Simulation summary

[DFT-HSE06] Sc2V2O7 (C2/m), S substituting for O (2-fold site), 7.14% S: calculated gap between filled and empty levels = 2.232 eV, net spin moment of the cell = 4 μB, largest spin moment on one atom = 0.806 μB
[optB88-vdW] In8P6AsSb (Pm, No. 6): calculated gap between filled and empty levels = 0.030 eV
[DFT-HSE06] lutetium trihydride (P-3c1, No. 165), Hf on the Lu site, 1 of 6 replaced (remark: doubtful: the cell isn't fully relaxed): calculated gap between filled and empty levels = 0.000 eV
[DD-RSH-CAM] wolframite-type magnesium molybdate, Ga on the Mo site, 1 of 4 replaced (remark: doubtful: the k-mesh, or the interpolation on it, may be too coarse): calculated gap between filled and empty levels = 0.738 eV